Computed values

crystal	space group	case	functional	remark	result
BiO2	P42/mnm	at 4 GPa	DFT-r2SCAN	-	density of states within about 0.2 eV of the Fermi level 0.346 states/eV per atom
ZrCuSiAs	P4/nmm, tetragonal	-	DFT (LDA)	doubtful: it includes the strain energy of another functional's geometry	formation energy -0.70 eV/atom
WCrO6	P2_1/m, monoclinic	-	r2SCAN+rVV10	-	theoretical band gap 1.19 eV
Sr2ZrHfO6	I4/m, tetragonal	-	DFT-PBE	-	theoretical band gap 4.00 eV